{"formula": "InAl3As2Sb2", "sg": "R3m", "xc": "PET-OMAD-S (machine-learned potential)", "E_f [eV/atom]": -0.21}
{"formula": "PbGeSi", "sg": "C2/m", "xc": "HSE", "remark": "doubtful: it includes the strain energy of another functional's geometry", "E_f [eV/atom]": 0.25}